Calculated properties

tetragonal diplatinum silicide (space group I4/mmm, No. 139), Al interstitial by r2SCAN => Al–host binding energy for a single guest atom -0.55 eV, intercalation voltage for one added Al atom -0.18 V, ΔV on adding one Al atom 11.6 Å³, change in total magnetic moment of the cell on adding one Al atom 0.00 μ_B
triclinic Gd₃O₂₄Y₁₃ (space group P1, No. 1), Al interstitial by r2SCAN => Al–host binding energy for a single guest atom -4.00 eV, intercalation voltage for one added Al atom -1.33 V, ΔV on adding one Al atom 16.5 Å³, change in total magnetic moment of the cell on adding one Al atom 1 μ_B